Task: estimate the r2SCAN0 result for SnSi23O48 (space group Cmmm).
Answer: total magnetic moment per atom 0.0 Bohr magnetons per atom

Task: estimate the r²SCAN result for Ca2CdS4Sr (space group No. 65).
Answer: E_f -2.0 eV per atom

Q: What does r2SCAN+rVV10 give for CsF2O5TaW (space group No. 8)?
A: The mass per unit volume is 6.51 g/cc, the signed distance to the hull of all other phases (positive above) is 25 meV/atom and the cohesive energy per atom is 6.26 eV per atom.

Q: What does r²SCAN give for AlMgY (space group No. 189)?
A: The G is 48 GPa and the elastic modulus (E) is 114 GPa.

Task: estimate the r2SCAN+rVV10 result for CN2Sr (space group No. 205).
Answer: E_f -1.0 eV per atom
Measurements on CN2Sr (phase not stated) find a formation enthalpy of -72.5 kcal/mol, or -0.786 eV/atom (298 K).

Task: estimate the r²SCAN result for the (100) surface of CuFe2Pd (space group No. 99).
Answer: γ_surf 2.0 J/m^2

Task: estimate the r²SCAN result for W2Si (space group I4/mcm).
Answer: volume 14 Å³/atom

Task: estimate the r2SCAN+rVV10 result for the (10-11) surface of LuSb2Sc (space group No. 164).
Answer: WF 3.4 eV

Q: What does r2SCAN+rVV10 give for a H_i center in BaBi4Te4 (space group No. 164) (remark: in a cell of 27 atoms, may include the filling of a band)?
A: The H–host binding energy for a single guest atom is -0.50 eV.

Q: What does GGA-PBEsol give for Bi2K3Li5 (space group No. 164)?
A: The bulk modulus K is 10 GPa.

Q: What does r²SCAN give for Ca4NaS4Si (space group No. 50)?
A: The volume is 23 Å³/atom.

Q: What does r2SCANh give for Ba6CuO24Sn8Sr (space group No. 8)?
A: The volume is 14 Å³/atom.

Task: estimate the r2SCAN+rVV10 result for CdHgS2 (space group No. 156).
Answer: bulk modulus K 62 GPa

Q: What does r2SCAN+U give for Sr7CrTa4V4O24 (space group P2/c)?
A: The volume is 12 Å³/atom.

Q: What does a hydrogen-like model (on r2SCAN's band mass) give for Na on Ca's site in CaAgSF (space group Pccm) (remark: a hydrogen-like estimate)?
A: The defect acceptor level above the valence band edge is 0.04 eV and the distance of the deepest charge transition level from the closer band edge is 0.04 eV.

Q: What does r²SCAN give for AlB4Ba2ClO9 (space group No. 102)?
A: The weighted surface energy of the Wulff shape is 0.89 J/m^2 and the percentage of total facet area from the dominant form in the equilibrium morphology is 46 %.